First-principles data

crystal; space group; case; method; calculated smallest direct gap [eV]
Sr3BN3; P4/mmm; -; r²SCAN; 0.889
MgCd3Hg2Te6; P3m1; +3.6% uniaxial strain along [1-100]; r²SCAN; 0.363
Al4CO4 (aluminium tetraoxycarbide); Cmc2_1, no. 36; -0.5% isotropic strain within the (001) plane; GGA-PBEsol; 3.931
ordered Ge0.125Si0.875; Cm, no. 8; -1.6% isotropic strain within the (001) plane; GW (G₀W₀@r2SCAN); 1.565